Computed values

Compound & Space group & Case & Method & RPBE formation energy with respect to the mixture of competing phases [meV atom⁻¹] \\
\hline
InCdNi$_3$S$_2$ & R$\bar{3}$m & compare: mixture & RPBE against the same mixture & 23 \\
Zn$_2$CdNi$_3$ & P4/mmm & compare: mixture & RPBE against the same mixture & 37 \\